DFT results

Task: estimate the r2SCAN+U result for tetragonal LiFe2F6 in P4_2nm.
Answer: gravimetric energy density as a cathode for Li-ion batteries 444 Wh/kg